DFT results

Calculations on Al at the Ni position in BiNiAu in F-43m (1 in 8) with SevenNet-l3i5 (machine-learned potential) yield a substitution energy of -0.47 eV. With optB86b-vdW, we obtain for neutral antisite Ge on the Ni sublattice in Ni$_4$Sr$_3$Ge$_4$ in I-43m (33-atom cell) a density of states within about 0.4 eV of the Fermi level of 0.573 states/eV per atom.